| Formula | Symmetry | Method | V/N [Å³ per atom] |
|---|---|---|---|
| Ir4Rh4Zn4Al3Ge | #111 | HSE06 | 13.3 |